DFT results

formula	space group	case	functional	remark	result
LuCr4Al8	I4/mmm, #139	neutral vacant Cr site, 26 atoms per supercell	GGA-PBEsol	doubtful	density of states within about 0.4 eV of the Fermi level 0.704 states/eV per atom; spin polarisation near the Fermi level -7.96 %; net spin moment of the cell 3.195 μB; largest spin moment on one atom 1.661 μB
La2Te5	P21/m	P substituting for Te (site 5 of 5), 1 in 20	rVV10	doubtful: it relaxed to a cell whose proportions differ from the given one's by over 8%	density of states within about 0.4 eV of the Fermi level 0.254 states/eV per atom
Nb2Mo2AlC3	P6_3/mmc, #194	substitutional Cd on the Al site, 25% Cd doping	HSE	-	density of states within about 0.4 eV of the Fermi level 0.331 states/eV per atom
CaMgIn	Pnma	-	r²SCAN+SOC	-	density of states within about 0.4 eV of the Fermi level 0.566 states/eV per atom
LaZnSi	P63/mmc	-	r²SCAN	-	density of states within about 0.4 eV of the Fermi level 0.561 states/eV per atom
V2MoAl	P4_2/mmc, #131	substitutional Re on the Mo site, 1/8 substitution	GGA-PBEsol	-	density of states within about 0.4 eV of the Fermi level 1.129 states/eV per atom
niobium (Nb)	Im-3m, #229	substitutional Lu atom, 1/32 substitution	HSE12s	-	density of states within about 0.4 eV of the Fermi level 1.206 states/eV per atom
LaPdAs	Cmcm, #63	-	optPBE-vdW	doubtful: the average over energy may be far from the value at the Fermi level itself, and can even change the other way	density of states within about 0.4 eV of the Fermi level 0.498 states/eV per atom